GAM predicts that AuCu3In(100) (Imma) (film thickness 8.2 Å) (remark: doubtful: it includes the strain energy of another functional's geometry) has a specific surface energy of 1.03 J m-2.